According to DFT-r2SCAN, rhombohedral GaRhO3 (space group R-3) has an energy above hull of 70 meV/atom, a cohesive energy of 4.79 eV/atom and a density of 7.19 g/cm³.